Computed values

Compound	System	Functional	Mean bond length d_P–Cd from the defect P to its 4 nearest Cd atoms (64-atom host supercell, 1×1×1 k-mesh) [angstrom]	net spin magnetic moment [Bohr magnetons]
zinc-blende CdTe	P(Te)–V(Te) complex, charge state +1, Cs symmetry	r²SCAN	2.500	0